| compound | case | method | remark | result |
|---|---|---|---|---|
| glassy Ta2O5 | one H2 molecule, static geometry at the minimum-energy site of one simulation cell, centre 2.5 Å from the closest atom of the guest-free glass, closest contact H···O = 2.18 Å | r2SCAN+rVV10 | a learned potential made the glass | molecular Bader charge 0.00 e; molecular bond distance d_mol 0.749 angstrom; max. atomic displ. (host atoms) 0.16 angstrom; glass deformation energy E_def 0.03 eV |
| amorphous SiO2 structure of typical density obtained via bond-switching moves | one CH4 molecule, TS geometry at one supercell's bottleneck, ringed by 8 Si and 8 O atoms and centred 2.13 Å from the nearest atom of the empty host, with a closest H–O contact of 2.18 Å | r2SCAN+rVV10 | the glass is a bond-switching model | molecular Bader charge 0.00 e; greatest distance between bonded atoms of the molecule 1.087 angstrom; max. atomic displ. (host atoms) 0.57 angstrom; glass deformation energy E_def 0.71 eV |
| porous organosilicate glass (SiCOH) with two methyl groups to three Si (modelled as Si27C18O45H54) | one H2O molecule, at one cell's lowest site, centred 2.43 Å from the nearest atom of the undisturbed glass, closest contact H to O 1.93 Å, at rest | r2SCAN+rVV10 | the glass is a bond-switching model | molecular Bader charge -0.03 e; greatest distance between bonded atoms of the molecule 0.972 angstrom; max. atomic displ. (host atoms) 0.15 angstrom; glass deformation energy E_def 0.03 eV |
| FSG (SiOF) with 7 at.% F (modeled as Si36F8O68) | one Cl2 molecule, TS structure at one cell's bottleneck, ring: 11 Si and 11 O, center to nearest atom of undisturbed glass: 1.98 Å, shortest contact: Cl–F 2.76 Å | r2SCAN+rVV10 | the glass is a bond-switching model | molecular Bader charge 0.03 e; molecular bond distance d_mol 1.974 angstrom; max. atomic displ. (host atoms) 1.64 angstrom; glass deformation energy E_def 1.02 eV |
| a-Si:H (10% H, H12Si108 cell) | one HCl molecule, most stable site in a single supercell, center 2.2 Å from the nearest unperturbed host atom, shortest guest–host distance d(H–H) = 2.34 Å, static | r2SCAN+rVV10 | a learned potential made the glass; for the intact gas, which may also react with the glass | molecular Bader charge -0.09 e; molecular bond distance d_mol 1.313 angstrom; max. atomic displ. (host atoms) 0.34 angstrom; glass deformation energy E_def 0.13 eV |
| amorphous Si2N2O | one N2 molecule, at one cell's bottleneck, in a ring of 8 Si, 6 N and 2 O atoms, centred 1.54 Å from the nearest atom of the undisturbed glass, closest contact N to O 2.27 Å, at the transition state | r2SCAN+rVV10 | a learned potential made the glass; for the intact gas, which may also react with the glass | molecular Bader charge -0.14 e; molecular bond distance d_mol 1.116 angstrom; max. atomic displ. (host atoms) 0.77 angstrom; glass deformation energy E_def 1.80 eV |
| a-SiO2 (1 OH per 6 Si, Si36O75H6 supercell) | one HCl molecule, at the top of the barrier in one periodic cell's bottleneck, closest contact 2.29 Å between H of the gas and O of the glass, opening centred 2.42 Å from the nearest atom of the undisturbed structure | r2SCAN+rVV10 | the glass is a bond-switching model; a lower path may be missing | molecular Bader charge 0.01 e; molecular bond distance d_mol 1.285 angstrom; max. atomic displ. (host atoms) 0.36 angstrom; glass deformation energy E_def 0.24 eV |
| organosilica glass (SiCOH) with equimolar CH3 and Si (model composition Si22C22O33H66) | one triplet O2 molecule, at the top of the barrier in one periodic cell's bottleneck, closest contact 2.47 Å between O of the gas and H of the glass, opening centred 1.5 Å from the nearest atom of the undisturbed structure | r2SCAN+rVV10 | the glass is a bond-switching model; the search can miss sites where the gas takes an electron or reacts; the gas only turns or shifts at the saddle; the top is approximate, as no saddle converged | molecular Bader charge -0.03 e; guest-to-free-molecule spin moment ratio 0.99; molecular bond distance d_mol 1.224 angstrom; max. atomic displ. (host atoms) 1.58 angstrom; glass deformation energy E_def 0.21 eV |
| amorphous Si46N32C26H28 (SiCN:H, [H] = 21 at.%) | one CO molecule, static geometry at the minimum-energy site of one simulation cell, centre 2.3 Å from the closest atom of the guest-free glass, closest contact O···H = 2.40 Å | r2SCAN+rVV10 | the glass is a bond-switching model; bonds of the glass change; for the intact gas, which may also react with the glass; counted from a lower form of the glass | molecular Bader charge -0.04 e; molecular bond distance d_mol 1.140 angstrom; max. atomic displ. (host atoms) 0.58 angstrom; glass deformation energy E_def 0.01 eV |
| amorphous Si4O5N2 | one NH3 molecule, at one cell's lowest site, centred 2.32 Å from the nearest atom of the undisturbed glass, closest contact N to Si 2.01 Å, at rest | r2SCAN+rVV10 | a learned potential made the glass | molecular Bader charge 0.05 e; greatest distance between bonded atoms of the molecule 1.023 angstrom; max. atomic displ. (host atoms) 0.25 angstrom; glass deformation energy E_def 0.89 eV |
| CH2-bridged OSG (SiCOH) with CH2 at 25% of the bridging sites (modeled as Si32C16O48H32) | one H2 molecule, saddle point at one cell's diffusion bottleneck, centred 1.87 Å from the closest atom of the pristine glass, with a shortest contact of 1.93 Å (H–H) | r2SCAN+rVV10 | the glass is a bond-switching model | molecular Bader charge 0.00 e; molecular bond distance d_mol 0.743 angstrom; max. atomic displ. (host atoms) 0.28 angstrom; glass deformation energy E_def 0.03 eV |
| amorphous hydrogenated silicon carbide (a-SiC:H) containing 42 at.% hydrogen (Si40C44H60 model) | one HCl molecule, most stable site in a single supercell, center 2.93 Å from the nearest unperturbed host atom, shortest guest–host distance d(H–H) = 1.77 Å, static | r2SCAN+rVV10 | the glass is a bond-switching model; for the intact gas, which may also react with the glass | molecular Bader charge -0.02 e; molecular bond distance d_mol 1.297 angstrom; max. atomic displ. (host atoms) 0.05 angstrom; glass deformation energy E_def 0.01 eV |